PdTa₂Ti₅ (Fmm2), neutral tantalum monovacancy, 32-atom cell | HSE06 | density of states within about 0.4 eV of the Fermi energy 0.903 states/eV per atom
HgCaO₂ (C2/m) | MACE-MPA-0+D3(BJ) (machine-learned potential) | Hill shear modulus 14.32 GPa | modulus of elasticity (Hill average) 40.30 GPa | Poisson's ratio (Hill) 0.407 | vL (polycrystal) 3.758 km/s | isotropic aggregate VS 1.485 km/s | Debye temperature from elastic constants 193.2 K
VMnAl2 (F-43m), (110) surface, 16.6 Å film | r²SCAN (remark: doubtful) | total magnetic moment per atom 0.14 μB per atom
Sr3BeN2O (P4/mmm) | GGA-PBEsol | volume 16.8 Å^3/atom
Al₇Ag₂La₂Sr (C2/m), cadmium incorporated on the silver sublattice, 1 in 6 | GGA-PBEsol | ΔE_sub 0.27 eV
ScSbSe₃ (R3m), isolated sheet, 1 layer | r2SCAN+D3(BJ) | energy of cleavage 0.39 J m⁻²
Sn₂WTi₇C₄P₂ (Cm), close pair | HSE06 (remark: doubtful: it includes the strain energy of another functional's geometry) | pair binding energy (negative = bound) -0.070 eV
EuCu2Ge2 (Fmmm) | GGA-PBEsol | a 5.810 Å | b lattice parameter 5.814 Å | c-axis lattice parameter 10.11 Å | volumetric mass density 8.251 g cm⁻³ | average distance from each atom to its closest neighbor 2.571 Å | average distance from Cu to its 4 nearest neighbors 2.423 Å
CdCN₂ (R-3m), (11-20) face, 12.3 Å film | sX-LDA | IP 5.66 eV
Cu₅Ni₂Pt (Pbam), zinc incorporated on the platinum sublattice, 1 in 4 | HSE06 | ΔE_sub -0.21 eV
Mg₅Si₃ (I4/mcm), zinc incorporated on the magnesium sublattice (5-fold site), 1 in 40 | LDA (remark: doubtful: it includes the strain energy of another functional's geometry) | ΔE_sub 0.34 eV
potarite (HgPd) (P4/mmm), gold incorporated on the palladium sublattice, 10% Au | LAK | density of states within about 0.4 eV of the Fermi energy 0.286 states/eV per atom
In₄Ir₃CoFe₄Ti₄ (P-43m) | OFR2 | density of states within about 0.4 eV of the Fermi energy 0.906 states/eV per atom | spin polarization P close to the Fermi level -30.66 % | maximum local spin moment 1.960 μ_B
PbIn₂HgCl₄ (C2/m) | GAM | CBM effective mass 0.46 m_0
Ca₂SiTeSe₃ (Amm2) | mBEEF (remark: doubtful: the cell and its end members may not have kept one structure) | ΔH_mix relative to Ca₂SiSe₄ (Cmmm) and Ca₂SiTe₄ (Cmmm) -16.10 meV per atom
ordered Ba₀.₂Ca₀.₈Te₀.₄Se₀.₆ (Cm) | PET-OMAD-S (machine-learned potential) | E_f -1.85 eV per atom